{"formula": "lone Ir adatom at a step of Al(100) whose edge runs along a close-packed row", "xc": "RPBE", "remark": "the same calculation in r2SCAN+rVV10 missed its lab check on barriers; the adatom is metastable, as it's lower once it enters or rearranges the surface; it may sink or react before it hops", "hopping barrier along the step's foot [eV]": 0.839}
{"formula": "isolated Ni adatom at the A step of stepped Pt(111) (square microfacet)", "xc": "DFT-PBEsol", "remark": "the same calculation in r2SCAN+rVV10 missed its lab check on barriers; a lower route may have been missed", "hopping barrier along the step's foot [eV]": 0.812}